DFT results

Pca2_1 HfO$_2$ with 12.5 cat.% La filling consecutive cation layers one by one along the a axis and compensating V_O on 3.12% of O sites (fully relaxed Hf$_{28}$La$_4$O$_{62}$ supercell) was studied in PBEsol (remark: not checked against measurements), where its ⟨ε$_∞$⟩ equals 5.06.